Simulation summary

Within optB88-vdW, wurtzite MgTe (P63mc) is found to have a calculated Eg of 2.4 eV. In experiments on MgTe (P63mc), the band gap is 3.49 eV (β, wurtzite, direct).